DFT results

Crystal  Symmetry  Method  Remark  Result
LaMgBi2  I4/mmm, no. 139  SevenNet-0 (machine-learned potential)  -  C44 13.59 GPa; Poisson's ratio (Hill) 0.323; longitudinal sound speed in the polycrystalline material 2.779 km/s; S-wave velocity of the polycrystalline material 1.421 km/s; Debye temperature derived from elastic moduli 152.5 K
Mo2Ni  I4/mcm, no. 140  PET-OMat-S (machine-learned potential)  -  C44 86.55 GPa; Poisson's ratio (Hill) 0.357; longitudinal sound speed in the polycrystalline material 5.753 km/s; S-wave velocity of the polycrystalline material 2.715 km/s; Debye temperature derived from elastic moduli 376.2 K
CsScMgF6  P312, no. 149  SevenNet-0 (machine-learned potential)  -  C44 9.31 GPa; Poisson's ratio (Hill) 0.312; longitudinal sound speed in the polycrystalline material 3.781 km/s; S-wave velocity of the polycrystalline material 1.977 km/s; Debye temperature derived from elastic moduli 246.3 K
Co5Pd4  I4/mmm, no. 139  PET-OMat-S (machine-learned potential)  -  C44 107.2 GPa; Poisson's ratio (Hill) 0.289; longitudinal sound speed in the polycrystalline material 4.991 km/s; S-wave velocity of the polycrystalline material 2.720 km/s; Debye temperature derived from elastic moduli 384.1 K
NbV5C3  P31m  PET-OMAD-S (machine-learned potential)  -  C44 57.80 GPa; Poisson's ratio (Hill) 0.321; longitudinal sound speed in the polycrystalline material 7.149 km/s; S-wave velocity of the polycrystalline material 3.669 km/s; Debye temperature derived from elastic moduli 547.9 K
Zr2FeGaC  P4/mmm, no. 123  PET-OMat-S (machine-learned potential)  not the ground state  C44 56.80 GPa; Poisson's ratio (Hill) 0.336; longitudinal sound speed in the polycrystalline material 5.508 km/s; S-wave velocity of the polycrystalline material 2.738 km/s; Debye temperature derived from elastic moduli 365.4 K
Lu2Ni2O7  Fd-3m, no. 227  r2SCAN  -  C44 131.1 GPa; S-wave velocity of the polycrystalline material 3.841 km/s; Debye temperature derived from elastic moduli 583.5 K
CuV4AlTe8  P-42m  PET-OMat-S (machine-learned potential)  -  C44 6.83 GPa; Poisson's ratio (Hill) 0.372; longitudinal sound speed in the polycrystalline material 2.479 km/s; S-wave velocity of the polycrystalline material 1.119 km/s; Debye temperature derived from elastic moduli 119.4 K
Ba4SbTe2Cl  I4/mmm  PET-MAD-S 1.6+D3(BJ) (machine-learned potential)  -  C44 12.11 GPa; Poisson's ratio (Hill) 0.238; longitudinal sound speed in the polycrystalline material 3.341 km/s; S-wave velocity of the polycrystalline material 1.958 km/s; Debye temperature derived from elastic moduli 186.6 K
W2Ru5  R-3m  PET-OMAD-S (machine-learned potential)  -  C44 114.4 GPa; Poisson's ratio (Hill) 0.308; longitudinal sound speed in the polycrystalline material 5.807 km/s; S-wave velocity of the polycrystalline material 3.060 km/s; Debye temperature derived from elastic moduli 421.6 K
Sc3Ru2Ga  P4/mmm  MACE-MPA-0 (machine-learned potential)  -  C44 54.97 GPa; Poisson's ratio (Hill) 0.269; longitudinal sound speed in the polycrystalline material 5.386 km/s; S-wave velocity of the polycrystalline material 3.030 km/s; Debye temperature derived from elastic moduli 388.0 K
Ti5Al2C2N  R-3m, no. 166  PET-OMat-S (machine-learned potential)  -  C44 115.8 GPa; Poisson's ratio (Hill) 0.197; longitudinal sound speed in the polycrystalline material 8.451 km/s; S-wave velocity of the polycrystalline material 5.191 km/s; Debye temperature derived from elastic moduli 725.4 K